1. ordered Hf0.5Ti0.5O2 [Pc, No. 7], (010) facet, d_slab = 9.4 Å: PBE electron affinity 4.66 eV